Cs2ThI6(0001) slab (No. 164), 6.8 Å thick film by HISS → electron affinity 2.39 eV
NaAlI4(100) slab (No. 82), 17.8 Å thick film by DFT-LDA → electron affinity 3.06 eV
BeHgZnTe3(010) slab (No. 44), 4.3 Å thick film by GGA-PBEsol → electron affinity 3.40 eV
GaAlTe3(010) slab (No. 9), 6.3 Å thick film by r²SCAN → electron affinity 4.40 eV
SrBiO2Br(110) slab (No. 11), 10.8 Å thick film by r2SCAN+rVV10 → electron affinity 2.60 eV
HgZnS2 (Pmn21), (110) surface, 10.6 Å film by r²SCAN → electron affinity 4.91 eV
LiPoO2Br(001) slab (No. 11), 21.5 Å thick film by SG4 → electron affinity 3.83 eV
ScSbSe2Te, neutral Te-site vacancy (next to 3 Sb) in a sheet, periodic cell with 30 atoms by r²SCAN (remark: doubtful) → electron affinity 4.55 eV
GeI2 (No. 164), ultrathin sheet, number of layers: 1 by HSE → electron affinity 3.51 eV
BaNiO2, (100) film, about 14 Å thick, with S for the outermost O by vdW-DF-cx (remark: doubtful) → electron affinity 3.53 eV
CdHgZn3Te5(11-20) slab (No. 160), 4.4 Å thick film by r2SCAN+D4 → electron affinity 3.26 eV
W2Mo3S9Se, ultrathin sheet by HISS (remark: doubtful) → electron affinity 4.02 eV